Computed values

formula, space group, case, theory, remark, formation energy relative to that of off-center P on Ti's site [eV]
orthorhombic titanium monosilicide, "Pnma, No. 62", P on Si's site near Si on Ti's site, RPBE, not checked against measurements, -0.03